## CdI2-type germanium disulfide
DFT-LDA results
relative energy vs. the P42/nmc polymorph: 14.77 meV per atom

## anatase-type zirconia (I4₁/amd)
DFT (r2SCAN) results
remark: doubtful: it includes the strain energy of another functional's geometry
relative energy vs. the P42/nmc polymorph: 17.60 meV per atom

## HfS₂ (hafnium disulfide) (Fm-3m)
DFT-LDA results
relative energy vs. the P42/nmc polymorph: 78.42 meV per atom

## ZrS2 (Fm-3m)
rSCAN results
remark: doubtful: it includes the strain energy of another functional's geometry
relative energy vs. the P42/nmc polymorph: 64.79 meV per atom